[DFT-HSE06] C_Si + H near the SiO₂/4H-SiC interface on the (112̄0) face, site 6.8 Å into 4H-SiC from slab interface 1 (remark: one site in one model; this method missed its lab check): isotropic C-13 hyperfine coupling of the atom with the most spin (charge state 0) = 101.8 MHz